DFT results

compound  space group  case  method  remark  result
DyCuNiGe₂  I-4m2, tetragonal  -4.5% uniaxial deformation along [100], cell otherwise fixed  PBEsol  -  average nearest-neighbor distance 2.469 Å; min. Dy–1NN distance 3.020 Å; longest center-to-vertex distance in the Dy coordination polyhedron 3.246 Å
orthorhombic antiperovskite Ca₃SiO  Pnma, orthorhombic  (010) in-plane biaxial strain of +1%, no out-of-plane cell relaxation  HSE06  -  average nearest-neighbor distance 2.526 Å; min. O–1NN distance 2.369 Å; longest center-to-vertex distance in the O coordination polyhedron 2.390 Å
PdNi₅  P-62m, hexagonal  cell parameters taken from MnNi₅  PBEsol  -  average nearest-neighbor distance 2.440 Å; mean distance between the palladium site and the 12 closest atoms 2.487 Å
Hf₂MoCo₆Al₃  P4/mmm, tetragonal  (001) in-plane biaxial strain of +3.6%, no out-of-plane cell relaxation  PBEsol  -  average nearest-neighbor distance 2.614 Å; min. Mo–1NN distance 2.601 Å; longest center-to-vertex distance in the Mo coordination polyhedron 3.092 Å
Ca₂Co₃Cd  R-3m, rhombohedral  moments aligned ↑↑↓  PBEsol  -  average nearest-neighbor distance 2.718 Å
W₄MoGe₃  I4/mcm, tetragonal  cell parameters taken from Nb₄MoGe₃  r²SCAN  -  average nearest-neighbor distance 2.634 Å; mean distance between the tungsten site and the 15 closest atoms 3.023 Å
RhBiSe  P213  +3% biaxial strain in the (111) plane, other dimensions held  HSE06  -  average nearest-neighbor distance 2.633 Å; min. Se–1NN distance 2.580 Å; longest center-to-vertex distance in the Se coordination polyhedron 2.771 Å
Ti₂O  P4₂/mnm, tetragonal  cell parameters taken from Zr₂O  r²SCAN  doubtful  average nearest-neighbor distance 2.116 Å
CsTlCd₂Sb₂  P-3m1, trigonal  cell parameters taken from CsTlZn₂Sb₂  PBEsol  -  average nearest-neighbor distance 2.964 Å; mean distance between the cadmium site and the 3 closest atoms 2.687 Å
VF₃  Pm-3m, cubic  collinear uudd ordering  PBEsol  -  average nearest-neighbor distance 1.918 Å
TaRuCoGa  F-43m, cubic  (111) in-plane biaxial strain of +2%, no out-of-plane cell relaxation  PBEsol  -  average nearest-neighbor distance 2.603 Å; min. Co–1NN distance 2.594 Å; longest center-to-vertex distance in the Co coordination polyhedron 2.660 Å
MoTaS₄  P-6m2, hexagonal  cell parameters taken from MoReS₄  rev-vdW-DF2  -  average nearest-neighbor distance 2.426 Å; mean distance between the tantalum site and the 6 closest atoms 2.444 Å
Pb₃SnSe₃Te  Amm2, orthorhombic  (001) in-plane biaxial strain of -3%, no out-of-plane cell relaxation  r²SCAN  -  average nearest-neighbor distance 2.994 Å; min. Sn–1NN distance 2.961 Å; longest center-to-vertex distance in the Sn coordination polyhedron 3.109 Å
Zr₃Pt₂NiSi₃  Imm2, orthorhombic  cell parameters taken from Ti₃Pt₂NiSi₃  r²SCAN  -  average nearest-neighbor distance 2.442 Å; mean distance between the zirconium site and the 10 closest atoms 2.731 Å
MgBeZn₄S₆  Cm, monoclinic  +2% uniaxial deformation along [100], cell otherwise fixed  HSE06  -  average nearest-neighbor distance 2.268 Å; min. S–1NN distance 2.128 Å; longest center-to-vertex distance in the S coordination polyhedron 2.456 Å
C₄H₁₂AuN₂O₆  C2/c, monoclinic  cell parameters taken from C₄H₁₂CuN₂O₆  rVV10  -  average nearest-neighbor distance 1.142 Å; mean distance between the gold site and the 4 closest atoms 2.256 Å